{"compound": "interstitial N2 in a-InGaZnO4 (cooling rate 270 K/ps)", "system": "defect charge 0, in molecular form as N2, without metal–nitrogen bonding", "method": "r2SCAN", "remark": "a learned potential made the glass", "N–N bond length [Å]": 1.095, "highest harmonic LVM wavenumber of the defect in a rigid host [cm-1]": 2379, "average net Bader charge on that N [e]": -0.05}
{"compound": "ZB AsGa", "system": "V_Ga center, overall spin moment 2 μB when the defect charge is -1, 1 μB when it is -2", "method": "DD-r²SCAN + one-dimensional multiphonon theory with HSE06 coupling", "remark": "from an extrapolated curve; other routes probably dominate; such values missed their lab check badly, and real capture can be far faster", "hole trapping cross-section at 300 K, direct multiphonon mechanism, trap charge -2 before capture [cm²]": 6.2e-18}
{"compound": "hexagonal Rh3W", "space_group": "P6_3/mmc", "system": "(11-20) surface orientation, [0001] transport direction, no grain boundaries, purely diffuse surface scattering", "method": "r²SCAN + a Boltzmann size-effect model", "remark": "not checked against measurements; its bulk resistivity comes from a calculation that missed its lab check", "resistivity of a 5 nm wide square wire at 295 K [μΩ cm]": 27.3, "resistivity of a 10 nm wide square wire at 295 K [μΩ cm]": 23.6, "resistivity of a 20 nm wide square wire at 295 K [μΩ cm]": 21.4}
{"compound": "two-atom system of uncharged Ar and Zr in free space", "system": "vs. Ecm, classical scattering on the repulsive part of V(r), lowest state found", "method": "scalar-relativistic CCSD(T)", "remark": "not checked against measurements", "diffusion cross section at 100 eV [Å²]": 4.29, "diffusion cross section at 300 eV [Å²]": 2.52, "diffusion cross section at 1000 eV [Å²]": 1.24, "diffusion cross section at 3000 eV [Å²]": 0.592}
{"compound": "Ir(111) with a quarter monolayer of O adsorbed at fcc hollows in a (2×2) pattern", "system": "C atom (bonded to H and 2 C; one of 3 alike) of intact adsorbed pyridine, coverage = 0.98/nm2", "method": "r²SCAN+rVV10", "remark": "at best metastable, as a reacted form is lower", "bond length d(C-H) [Å]": 1.08, "d_C-C [Å]": 1.38, "height relative to the topmost heavy atom of the surface before adsorption [Å]": 3.1}
{"compound": "*CH2CCH → *CHCCH + *H on the Co/Si-terminated CoSi2(110) facet", "method": "harmonic transition-state theory on r²SCAN+rVV10//rev-vdW-DF2", "remark": "the same calculation in rev-vdW-DF2 missed its lab check on barriers", "log10 of the rate constant of the forward reaction in s⁻¹ at 200 °C": 4.1, "log10 of the rate constant of the forward reaction in s⁻¹ at 300 °C": 5.8, "log10 of the rate constant of the forward reaction in s⁻¹ at 400 °C": 6.9, "log10 of the reverse rate constant in s⁻¹ at 300 °C, per site at unit coverages": 8.8}
{"compound": "H3PO4-mediated Si–O bond scission in aqueous Si(OH)3-OTi(OH)3 (a molecular model of titanium silicate)", "system": "plus 3 explicit H2O, etchant conc. 1 M, proceeding associatively", "method": "LC-ωPBE-D3(BJ)/SMD//B3LYP-D4", "remark": "this method missed its lab check; includes the metal's uptake of water; the metal may hold too few waters; forms with a further bridge, which can be much lower, were left out", "ΔG of the reactant complex vs. separated reactants (25 °C) [kJ mol⁻¹]": 12.8, "Gibbs free energy change at 25 °C from the separated reactants to transition state 1 (Si-O bond-forming step) [kJ mol⁻¹]": 61.9, "free energy of intermediate 1 (adduct) at 25 °C with respect to the separated reactants [kJ mol⁻¹]": 46.0, "Gibbs free energy change from the isolated reactants to the second transition state (hydrogen transfer) at 25 °C [kJ mol⁻¹]": 72.3, "Gibbs free energy of the second intermediate (adduct) relative to the separated reactants at 25 °C [kJ mol⁻¹]": 50.1, "relative Gibbs energy of TS3 (Si-O scission and H transfer, 25 °C, separated reactants = 0) [kJ mol⁻¹]": 69.3}
{"compound": "gaseous Zn(iBu)⁺", "system": "singlet, cation of: isobutylzinc", "method": "ωB97X-D3(BJ)", "Hirshfeld partial charge on zinc [e]": 0.74, "Hirshfeld charge on the isobutyl ligand [e]": 0.26}